## L12 Ni3Fe (Pm-3m), -1% uniaxial strain along [110]
EAM (force field) results
energy relative to the unstrained cell: 0.683 meV/atom
uniaxial stress, positive in tension: -2.028 GPa

## ordered Cd0.25Hg0.75Te (Amm2), +3.6% shear strain between [001] and [100]
Stillinger-Weber (force field) results
energy relative to the unstrained cell: 2.589 meV/atom
shear stress: 0.676 GPa

## hexagonal LiO (P63/mmc), -1.5% uniaxial strain along [11-20]
r2SCAN results
energy relative to the unstrained cell: 1.297 meV/atom
uniaxial stress, positive in tension: -2.831 GPa

## CsRbHOCl (P1), +0.75% biaxial strain in the (001) plane
r2SCAN results
energy relative to the unstrained cell: 0.345 meV/atom
mean in-plane stress, positive in tension: 0.267 GPa

## 2H-YCuO2, +1.6% uniaxial strain along [0001]
PBEsol results
energy relative to the unstrained cell: 2.604 meV/atom
uniaxial stress, positive in tension: 3.498 GPa

## Cs2PdH4 (P42/mnm), +2.4% uniaxial strain along [001]
optB88-vdW results
energy relative to the unstrained cell: 0.568 meV/atom
uniaxial stress, positive in tension: 0.319 GPa

## stannite-type Cu2CdSiTe4, -3% uniaxial strain along [100], other dimensions held
PBEsol results
energy relative to the unstrained cell: 6.063 meV/atom
uniaxial stress, positive in tension: -2.410 GPa

## TiRhAs (F-43m), +2% uniaxial strain along [111]
SCAN+rVV10 results
energy relative to the unstrained cell: 3.561 meV/atom
uniaxial stress, positive in tension: 3.842 GPa

## stannite Cu2HgSnTe4, +1.5% shear strain between [110] and [001]
PBEsol results
energy relative to the unstrained cell: 0.571 meV/atom
shear stress: 0.414 GPa

## BeZn3Te4 (P-4m2), +2.4% biaxial strain in the (100) plane
r2SCAN results
energy relative to the unstrained cell: 10.08 meV/atom
mean in-plane stress, positive in tension: 2.426 GPa

## Heusler TiCu2Al, +2% biaxial strain in the (110) plane
EAM (force field) results
energy relative to the unstrained cell: 4.268 meV/atom
mean in-plane stress, positive in tension: 2.238 GPa

## MgCd3SeTe3 (Pmm2), -1% uniaxial strain along [010]
optPBE-vdW results
energy relative to the unstrained cell: 0.444 meV/atom
uniaxial stress, positive in tension: -0.374 GPa

## CdZn7Se2Te6 (Pmm2), -0.8% biaxial strain in the (010) plane
PBEsol results
energy relative to the unstrained cell: 1.040 meV/atom
mean in-plane stress, positive in tension: -0.769 GPa

## BaAgSeF (P4/nmm), +1% uniaxial strain along [100]
PBEsol results
energy relative to the unstrained cell: 0.485 meV/atom
uniaxial stress, positive in tension: 0.725 GPa

## Pb2CdSnTe4 (R3m), +2% uniaxial strain along [0001]
LDA results
energy relative to the unstrained cell: 1.677 meV/atom
uniaxial stress, positive in tension: 0.897 GPa

## Ca3AlO (Pm-3m), -1% uniaxial strain along [110]
AM05 results
remark: doubtful: the k-mesh, or the interpolation on it, may be too coarse
energy relative to the unstrained cell: 0.729 meV/atom
uniaxial stress, positive in tension: -0.926 GPa

## BaMg2SeS2 (Immm), +3% uniaxial strain along [001]
optB88-vdW results
energy relative to the unstrained cell: 6.193 meV/atom
uniaxial stress, positive in tension: 2.246 GPa

## Ca6S5Se (C2/m), -1% uniaxial strain along [100]
PBEsol results
energy relative to the unstrained cell: 0.651 meV/atom
uniaxial stress, positive in tension: -0.912 GPa

## BaSrPdAg (Amm2), +2% biaxial strain in the (001) plane, other dimensions held
PET-OMat-S (machine-learned potential) results
energy relative to the unstrained cell: 4.799 meV/atom
mean in-plane stress, positive in tension: 1.148 GPa

## SnGeSe4 (C2/m), +1.5% biaxial strain in the (100) plane
PET-OMAD-S+D3(BJ) (machine-learned potential) results
remark: doubtful: it relaxed to a cell whose proportions differ from the given one's by over 8%
energy relative to the unstrained cell: 1.711 meV/atom
mean in-plane stress, positive in tension: 0.882 GPa

## Na2Li2CaP2 (R-3m), -1.6% uniaxial strain along [1-100]
r2SCAN results
energy relative to the unstrained cell: 1.386 meV/atom
uniaxial stress, positive in tension: -1.447 GPa

## Bi4Te3S3 (Pmn21), +0.75% shear strain between [010] and [100]
r2SCAN+D3(BJ) results
energy relative to the unstrained cell: 0.009 meV/atom
shear stress: 0.014 GPa

## CsPbBr3 (cesium lead bromide) (R-3c), -1.5% biaxial strain in the (0001) plane
LDA results
energy relative to the unstrained cell: 1.677 meV/atom
mean in-plane stress, positive in tension: -0.466 GPa

## beta-gallium oxide, +2.4% biaxial strain in the (100) plane
PET-OMat-S (machine-learned potential) results
energy relative to the unstrained cell: 8.344 meV/atom
mean in-plane stress, positive in tension: 4.905 GPa

## CdIn2SiO6 (R3), +2.25% biaxial strain in the (0001) plane
r2SCAN results
energy relative to the unstrained cell: 14.25 meV/atom
mean in-plane stress, positive in tension: 8.690 GPa

## GaAlB2N4 (Pm), -1.5% biaxial strain in the (010) plane
LDA results
energy relative to the unstrained cell: 8.324 meV/atom
mean in-plane stress, positive in tension: -10.96 GPa

## gamma-silicon nitride, +3.6% shear strain between [001] and [110]
LDA results
energy relative to the unstrained cell: 11.32 meV/atom
shear stress: 12.30 GPa

## HfZr2C3 (P3m1), +1.6% biaxial strain in the (0001) plane, other dimensions held
PBEsol results
energy relative to the unstrained cell: 8.583 meV/atom
mean in-plane stress, positive in tension: 5.251 GPa

## InGa2BAs4 (R3m), -0.8% biaxial strain in the (0001) plane
GFN1-xTB (tight binding) results
energy relative to the unstrained cell: 0.986 meV/atom
mean in-plane stress, positive in tension: -0.988 GPa

## ZnSiN2 (zinc silicon nitride) (R-3m), +0.5% uniaxial strain along [11-20]
PBEsol results
energy relative to the unstrained cell: 0.240 meV/atom
uniaxial stress, positive in tension: 2.312 GPa

## GaAlNP (P3m1), +4.5% uniaxial strain along [0001]
r2SCAN results
energy relative to the unstrained cell: 23.02 meV/atom
uniaxial stress, positive in tension: 10.76 GPa

## wurtzite ZnTe (P63mc), +1.2% shear strain between [11-20] and [0001]
MS2 results
energy relative to the unstrained cell: 3.104 meV/atom
shear stress: 0.058 GPa